DFT results

Task: estimate the LDA result for AgPd (I41/amd).
Answer: density of states within about 0.2 eV of the Fermi level 0.380 states/eV per atom

Task: estimate the AM05 result for Ni2AuIn (#123) (at the lattice parameters of Pd2AuIn).
Answer: density of states within about 0.2 eV of the Fermi level 0.485 states/eV per atom and largest spin moment on one atom 0.000 μB

Task: estimate the HSE06 result for SnCu (#166).
Answer: density of states within about 0.2 eV of the Fermi level 0.319 states/eV per atom and mean Fermi velocity 13.69 10⁵ m/s

Q: What does r²SCAN+SOC give for MoZn3 (P4/mmm) (on the lattice of TaZn3)?
A: The density of states within about 0.2 eV of the Fermi level is 0.686 states/eV per atom and the mean Fermi velocity is 3.723 10⁵ m/s.